Calculated properties

Crystal  Space group  Functional  Volume [A^3/atom]
La$_{2}$AgTe$_{4}$  P2$_{1}$/m  r²SCAN+rVV10  31